Computed values

crystal & space group & theory & result & experimental value \\
\hline
NbTeSeI$_2$ & P$\bar{1}$, triclinic & r²SCAN+D4 & density ρ 5.73 g/cm^3 & - \\
SrFe$_7$Sc$_{15}$InS$_{32}$ & Cm, monoclinic & r²SCAN & density ρ 3.21 g/cm^3; decomposition energy ΔE$_d$ (compound minus competing phases) 47 meV/atom; cohesive energy (E$_{coh}$) 5.11 eV per atom & - \\
WIr2 & Pbcm & r²SCAN & density ρ 21.42 g/cm^3; decomposition energy ΔE$_d$ (compound minus competing phases) 84 meV/atom; cohesive energy (E$_{coh}$) 7.69 eV per atom; density of states at the Fermi level 0.56 per eV per atom & - \\
Hf$_2$Ge$_2$H & Amm2, orthorhombic & r²SCAN & density ρ 11.19 g/cm^3; cohesive energy (E$_{coh}$) 5.00 eV per atom; density of states at the Fermi level 0.312 per eV per atom & - \\
SO$_2$ & Aea2, orthorhombic & r²SCAN & density ρ 1.93 g/cm^3; decomposition energy ΔE$_d$ (compound minus competing phases) -45 meV/atom; cohesive energy (E$_{coh}$) 3.92 eV per atom & SO2 (phase not stated): density = 1.928 g/cm³ (82 K) \\
La$_2$(CN$_2$)$_3$ & C2/m, monoclinic & r²SCAN & density ρ 4.00 g/cm^3; decomposition energy ΔE$_d$ (compound minus competing phases) -335 meV/atom; cohesive energy (E$_{coh}$) 6.33 eV per atom & - \\
LiPt4Cu7 & P2/m & r²SCAN & density ρ 13.30 g/cm^3; decomposition energy ΔE$_d$ (compound minus competing phases) 59 meV/atom; cohesive energy (E$_{coh}$) 4.49 eV per atom; density of states at the Fermi level 0.41 per eV per atom & - \\
Tb$_2$ZnS$_4$ & Pnma, orthorhombic & r²SCAN & density ρ 5.00 g/cm^3; decomposition energy ΔE$_d$ (compound minus competing phases) 23 meV/atom & - \\
YGe & Pnma & r²SCAN & density ρ 5.91 g/cm^3; decomposition energy ΔE$_d$ (compound minus competing phases) -34 meV/atom; cohesive energy (E$_{coh}$) 4.97 eV per atom; density of states at the Fermi level 0.41 per eV per atom & - \\
Cu$_2$Ta$_4$O$_{11}$ & C2/c, monoclinic & r²SCAN+U & density ρ 8.17 g/cm^3; decomposition energy ΔE$_d$ (compound minus competing phases) 22 meV/atom & - \\
Li2MgGeSe4 & Pmn21 & r²SCAN+rVV10 & density ρ 3.71 g/cm^3; decomposition energy ΔE$_d$ (compound minus competing phases) 1 meV/atom; cohesive energy (E$_{coh}$) 3.53 eV per atom & Li2MgGeSe4 (orthorhombic): density = 3.686 g/cm³ (single crystal, 153 K, calculated from X-ray cell) \\
Sr16Hf7WO32 & P2/m & PBE0 & density ρ 6.57 g/cm^3; decomposition energy ΔE$_d$ (compound minus competing phases) 31 meV/atom & - \\